Computed values

DFT-r2SCAN predicts that IrAl6Si2 [P-62m] has a spectral reflectance R(λ) at 450 nm of 67 %, a spectral reflectance R(λ) at 550 nm of 63 %, a spectral reflectance R(λ) at 633 nm of 59 % and a spectral reflectance R(λ) at 650 nm of 58 %.
DFT-r2SCAN gives Hf3PdAu2Al3 [P-62m] a spectral reflectance R(λ) at 450 nm of 53 %, a spectral reflectance R(λ) at 550 nm of 50 %, a spectral reflectance R(λ) at 633 nm of 52 % and a spectral reflectance R(λ) at 650 nm of 53 %.
DFT-r2SCAN gives Sc5CuGa4 [P4/mmm] a spectral reflectance R(λ) at 450 nm of 53 %, a spectral reflectance R(λ) at 550 nm of 54 %, a spectral reflectance R(λ) at 633 nm of 54 % and a spectral reflectance R(λ) at 650 nm of 55 %.
DFT-r2SCAN gives SrLa2B18 [P4/mmm] a spectral reflectance R(λ) at 450 nm of 27 %, a spectral reflectance R(λ) at 550 nm of 25 %, a spectral reflectance R(λ) at 633 nm of 15 % and a spectral reflectance R(λ) at 650 nm of 13 %.
DFT-r2SCAN gives CuAgIn [Pnma] a spectral reflectance R(λ) at 450 nm of 72 %, a spectral reflectance R(λ) at 550 nm of 73 %, a spectral reflectance R(λ) at 633 nm of 73 % and a spectral reflectance R(λ) at 650 nm of 73 %.
DFT-r2SCAN predicts that Ba2Pt3AgSi4 [P-4m2] has a spectral reflectance R(λ) at 450 nm of 43 %, a spectral reflectance R(λ) at 550 nm of 56 %, a spectral reflectance R(λ) at 633 nm of 62 % and a spectral reflectance R(λ) at 650 nm of 63 %.
DFT-r2SCAN gives Ti5Nb2Rh [Fmm2] a spectral reflectance R(λ) at 450 nm of 54 %, a spectral reflectance R(λ) at 550 nm of 61 %, a spectral reflectance R(λ) at 633 nm of 58 % and a spectral reflectance R(λ) at 650 nm of 58 %.
DFT-r2SCAN predicts that HfTiSnC [P-3m1] has a spectral reflectance R(λ) at 450 nm of 48 %, a spectral reflectance R(λ) at 550 nm of 48 %, a spectral reflectance R(λ) at 633 nm of 47 % and a spectral reflectance R(λ) at 650 nm of 47 %.
DFT-r2SCAN gives Pt2InSe3 [P-3m1] a spectral reflectance R(λ) at 450 nm of 46 %, a spectral reflectance R(λ) at 550 nm of 45 %, a spectral reflectance R(λ) at 633 nm of 44 % and a spectral reflectance R(λ) at 650 nm of 45 %.
DFT-r2SCAN gives TiGa2 [Cmmm] a spectral reflectance R(λ) at 450 nm of 50 %, a spectral reflectance R(λ) at 550 nm of 54 %, a spectral reflectance R(λ) at 633 nm of 53 % and a spectral reflectance R(λ) at 650 nm of 52 %.
DFT-r2SCAN predicts that AcAg2 [P6/mmm] has a spectral reflectance R(λ) at 450 nm of 61 %, a spectral reflectance R(λ) at 550 nm of 74 %, a spectral reflectance R(λ) at 633 nm of 79 % and a spectral reflectance R(λ) at 650 nm of 80 %.
DFT-r2SCAN predicts that La3PdAg2 [Cmmm] has a spectral reflectance R(λ) at 450 nm of 48 %, a spectral reflectance R(λ) at 550 nm of 52 %, a spectral reflectance R(λ) at 633 nm of 43 % and a spectral reflectance R(λ) at 650 nm of 44 %.